Simulation summary

HSE06+rVV10 on r2SCAN+rVV10 geometries predicts that single Pt atom on freestanding pristine monolayer 1H-MoTe2 (remark: not checked against measurements) has a barrier to cross the sheet from its most stable binding site of 1.87 eV.
RPBE on r2SCAN+rVV10 geometries gives one Hf atom on suspended single-layer 1H-MoS2 with a pair of neighbouring V_S in the upper face (remark: not checked against measurements; leaving the opening costs more) a barrier to cross the sheet from its most stable binding site of 4.12 eV.
RPBE on r2SCAN+rVV10 geometries gives a single W atom on free-standing graphene with a divacancy, 4 rim atoms replaced by N and O in turn (remark: not checked against measurements; assumes that the spin changes freely; leaving the opening costs more; a lower state that displaces an atom of the sheet isn't counted) a barrier to cross the sheet from its most stable binding site of 2.81 eV.
RPBE on r2SCAN+rVV10 geometries gives one gold atom on free-standing monolayer 1H-MoS2 with a vacancy of one molybdenum and three of its sulfur neighbours (cut from the upper face) (remark: not checked against measurements; leaving the opening costs more) a barrier to cross the sheet from its most stable binding site of 0.73 eV.
RPBE on r2SCAN+rVV10 geometries predicts that one Rh atom on free-standing pristine monolayer 1T-PtS2 (remark: not checked against measurements; may not be converged) has a barrier to cross the sheet from its most stable binding site of 2.47 eV.
r2SCAN+rVV10 predicts that one W atom on free-standing monolayer 1H-MoSe2 with O in place of one Se of the upper face (remark: not checked against measurements; the top is a crossing of two electronic states; a lower state that displaces an atom of the sheet isn't counted) has a barrier to cross the sheet from its most stable binding site of 2.79 eV.
RPBE on r2SCAN+rVV10 geometries gives single Au atom on freestanding pristine hexagonal bilayer SiO2 (remark: not checked against measurements) a barrier to cross the sheet from its most stable binding site of 0.63 eV.
rev-vdW-DF2 on r2SCAN+rVV10 geometries predicts that single Rh atom on a pristine 2D GaS sheet, one monolayer thick and freestanding (remark: not checked against measurements; may not be converged) has a barrier to cross the sheet from its most stable binding site of 2.36 eV.
RPBE on r2SCAN+rVV10 geometries predicts that one strontium atom on an unsupported 1T-SnS2 monolayer with two sulfur vacancies, one on each side, at the closest possible distance (remark: not checked against measurements; may not be converged) has a barrier to cross the sheet from its most stable binding site of 2.13 eV.
r2SCAN+rVV10 gives single Sc atom on freestanding pristine monolayer 1T-PtSe2 (remark: not checked against measurements; may not be converged) a barrier to cross the sheet from its most stable binding site of 1.65 eV.
rev-vdW-DF2 on r2SCAN+rVV10 geometries predicts that one Li atom on free-standing monolayer 1H-MoS2 with one Mo vacancy (remark: not checked against measurements; leaving the opening costs more) has a barrier to cross the sheet from its most stable binding site of 0.66 eV.
r2SCAN+rVV10 gives single Ta atom on freestanding InSe monolayer with one Se vacancy in the top Se layer (remark: not checked against measurements; may not be converged; a lower state that displaces an atom of the sheet isn't counted) a barrier to cross the sheet from its most stable binding site of 0.94 eV.
RPBE on r2SCAN+rVV10 geometries gives single Ta atom on freestanding pristine monolayer 1H-MoTe2 (remark: not checked against measurements; the top is a crossing of two electronic states; assumes that the spin changes freely) a barrier to cross the sheet from its most stable binding site of 3.97 eV.
HSE06+rVV10 on r2SCAN+rVV10 geometries predicts that one Ta atom on substrate-free monolayer 1H-MoS2 with an isolated O_S point defect in the top S sublayer (remark: not checked against measurements; a lower state that displaces an atom of the sheet isn't counted) has a barrier to cross the sheet from its most stable binding site of 2.99 eV.
HSE06+rVV10 on r2SCAN+rVV10 geometries gives one Re atom on free-standing graphene with a six-atom hole (one ring) whose 6 rim atoms are replaced by O (remark: not checked against measurements; a lower state that displaces an atom of the sheet isn't counted) a barrier to cross the sheet from its most stable binding site of 2.13 eV.
r2SCAN+rVV10 predicts that one Ir atom on substrate-free monolayer 1H-WSe2 with an isolated O_Se point defect in the top Se sublayer (remark: not checked against measurements; the saddle is unconfirmed) has a barrier to cross the sheet from its most stable binding site of 2.04 eV.
RPBE on r2SCAN+rVV10 geometries gives lone palladium atom on a free-standing one-layer 1T-SnS2 membrane with one missing S atom in the top face (remark: not checked against measurements) a barrier to cross the sheet from its most stable binding site of 1.54 eV.
r2SCAN+rVV10 predicts that a single Hf atom on free-standing graphene with a divacancy whose rim is decorated with one H on each of its 4 atoms (remark: not checked against measurements; leaving the opening costs more; a lower state that displaces an atom of the sheet isn't counted) has a barrier to cross the sheet from its most stable binding site of 1.42 eV.
r2SCAN+rVV10 predicts that single Hf atom on free-standing monolayer 1H-MoSe2 with a single Mo vacancy (remark: not checked against measurements; leaving the opening costs more) has a barrier to cross the sheet from its most stable binding site of 6.72 eV.
HSE06+rVV10 on r2SCAN+rVV10 geometries gives one Ir atom on a free-standing h-BN sheet, one layer thick, with a 21.8° grain boundary built from 5-7 dislocation cores with N-N bonds (remark: not checked against measurements; the highest hop lies on one face, not in the crossing) a barrier to cross the sheet from its most stable binding site of 2.11 eV.
r2SCAN+rVV10 gives lone cobalt atom on a free-standing one-layer 1T-SnS2 membrane with one missing S atom in the top face (remark: not checked against measurements) a barrier to cross the sheet from its most stable binding site of 2.29 eV.
RPBE on r2SCAN+rVV10 geometries predicts that single Sc atom on freestanding GaS monolayer with one S vacancy in the top S layer (remark: not checked against measurements; leaving the opening costs more) has a barrier to cross the sheet from its most stable binding site of 2.18 eV.
rev-vdW-DF2 on r2SCAN+rVV10 geometries predicts that single Zr atom on freestanding pristine monolayer 1T-PtSe2 (remark: not checked against measurements) has a barrier to cross the sheet from its most stable binding site of 3.39 eV.
rev-vdW-DF2 on r2SCAN+rVV10 geometries predicts that one Zn atom on free-standing monolayer 1T-SnS2 with one S vacancy in the upper face (remark: not checked against measurements; may not be converged; a lower state that displaces an atom of the sheet isn't counted) has a barrier to cross the sheet from its most stable binding site of 1.80 eV.
RPBE on r2SCAN+rVV10 geometries predicts that one Cu atom on free-standing monolayer GaS with one S vacancy in the upper face (remark: not checked against measurements; leaving the opening costs more) has a barrier to cross the sheet from its most stable binding site of 1.57 eV.
HSE06+rVV10 on r2SCAN+rVV10 geometries gives one Co atom on free-standing pristine monolayer 1H-WSe2, at 2% biaxial tension (remark: not checked against measurements) a barrier to cross the sheet from its most stable binding site of 1.10 eV.
HSE06+rVV10 on r2SCAN+rVV10 geometries gives one W atom on free-standing monolayer 1H-WSe2 with a vacancy of one W and three of its Se neighbours (cut from the upper face) (remark: not checked against measurements; leaving the opening costs more) a barrier to cross the sheet from its most stable binding site of 1.45 eV.
rev-vdW-DF2 on r2SCAN+rVV10 geometries gives single Sn atom on freestanding GaSe monolayer with one Se vacancy in the top Se layer (remark: not checked against measurements; may not be converged; assumes that the spin changes freely) a barrier to cross the sheet from its most stable binding site of 2.10 eV.
rev-vdW-DF2 on r2SCAN+rVV10 geometries predicts that one Mg atom on free-standing pristine monolayer InSe (remark: not checked against measurements; may not be converged) has a barrier to cross the sheet from its most stable binding site of 1.43 eV.
r2SCAN+rVV10 gives lone tungsten atom on a free-standing one-layer 1T-PtS2 membrane with one missing S atom in the top face (remark: not checked against measurements; assumes that the spin changes freely; a lower state that displaces an atom of the sheet isn't counted) a barrier to cross the sheet from its most stable binding site of 3.38 eV.
HSE06+rVV10 on r2SCAN+rVV10 geometries predicts that single Nb atom on freestanding pristine monolayer 1H-MoSe2 (remark: not checked against measurements; assumes that the spin changes freely; a lower state that displaces an atom of the sheet isn't counted) has a barrier to cross the sheet from its most stable binding site of 1.92 eV.
rev-vdW-DF2 on r2SCAN+rVV10 geometries gives single Nb atom on freestanding pristine monolayer 1H-MoTe2 (remark: not checked against measurements; the top is a crossing of two electronic states; assumes that the spin changes freely) a barrier to cross the sheet from its most stable binding site of 3.63 eV.